Within r2SCAN, CuCoCr$_4$S$_8$ (No. 216) is found to have an electrons per atom (filled shells, S 3p) of 4.7 and a band centre from the Fermi level (filled shells, S 3p) of -3.33 eV.